Calculated properties

We ran DD-PBE0 on Cl on O's site in amorphous In-Zn oxide (In:Zn = 1:3) (mean over sites) (remark: a learned potential made the glass; not checked against measurements; a lower hop is often missed; one hop doesn't show how mobile it is) and found that its minimum hopping barrier Eb of Cl in charge state +1 is 1.97 eV.

We ran HSE on amorphous indium gallium oxide (In:Ga = 1:2 in atomic ratio) with interstitial oxygen (mean over 4 sites with 2 In + 1 Ga around the defect's anion) (remark: a learned potential made the glass; not checked against measurements; it may sooner change its charge at some sites; a lower hop is often missed) and found that its lowest single-hop barrier (charge -2, the spare oxide ion moves on) is 1.05 eV.

When amorphous indium tantalum oxide (In:Ta = 5:1 in atomic ratio) with interstitial hydrogen (site-averaged) is calculated with r²SCAN (remark: a learned potential made the glass; not checked against measurements; in r2SCAN it would probably ionise first at most sites), the lowest barrier for a single H hop between metal atoms, charge state -1 is 0.96 eV.

We ran HSE on H_i defect in amorphous Al-Sn-Zn oxide, cation ratio Al:Sn:Zn = 1:2:4 (site-averaged (n = 5), hydroxyl O bound to 1 Sn and 2 Zn) (remark: a learned potential made the glass; not checked against measurements) and found that its Em,min for one proton hop to another O, q = +1 is 0.62 eV.

We ran DD-PBE0 on an O vacancy holding two H in amorphous In-Ga oxide (In:Ga = 1:1) (mean over sites) (remark: a learned potential made the glass; not checked against measurements) and found that its lowest barrier for a single H hop between metal atoms, charge state 0 is 1.05 eV.

We ran r²SCAN on F_i defect in amorphous In-Ga-Zn oxide, cation ratio In:Ga:Zn = 2:2:1 (site-averaged) (remark: a learned potential made the glass; not checked against measurements; a lower hop is often missed; one hop doesn't show how mobile it is) and found that its minimum hopping barrier Eb of F in charge state -1 is 0.83 eV.

We ran HSE on interstitial Cl in amorphous InGaZnO4 of low density (5.24 g/cm³) (mean over sites) (remark: a learned potential made the glass; not checked against measurements; a lower hop is often missed; one hop doesn't show how mobile it is) and found that its minimum hopping barrier Eb of Cl in charge state -1 is 0.64 eV.

We ran HSE on H_i defect in amorphous Ga-Sn-Zn oxide, cation ratio Ga:Sn:Zn = 1:2:4 (mean over 4 sites with 1×Sn + 1×Zn around each) (remark: a learned potential made the glass; not checked against measurements) and found that its lowest barrier for a single H hop between metal atoms, charge state -1 is 0.81 eV.

We ran HSE on interstitial Cl in amorphous In-Ga-Zn oxide (In:Ga:Zn = 1:1:2) (mean over sites) (remark: a learned potential made the glass; not checked against measurements; a lower hop is often missed; one hop doesn't show how mobile it is) and found that its minimum hopping barrier Eb of Cl in charge state -1 is 1.52 eV.

When Cl_i defect in amorphous In-Ga-Zn oxide, cation ratio In:Ga:Zn = 2:1:2 (site-averaged) is calculated with HSE06 (relaxed in HSE06) (remark: a learned potential made the glass; not checked against measurements; a lower hop is often missed; one hop doesn't show how mobile it is), the minimum hopping barrier Eb of Cl in charge state -1 is 1.34 eV.

We ran r²SCAN on H_i defect in amorphous In-Al-Zn oxide, cation ratio In:Al:Zn = 3:1:2 (site-averaged) (remark: a learned potential made the glass; not checked against measurements) and found that its Em,min for one proton hop to another O, q = +1 is 0.69 eV.

We ran HSE06 (relaxed in HSE06) on H_i defect in amorphous In-Sn-Zn oxide, cation ratio In:Sn:Zn = 3:1:2 (site-averaged) (remark: a learned potential made the glass; not checked against measurements; only 6 of 18 sites gave a value; in r2SCAN it would probably ionise first at some sites; a larger cell would probably lower r2SCAN's barrier at most sites) and found that its Ea,min of the single hop from H on metal to hydroxyl, q = -1 is 0.84 eV.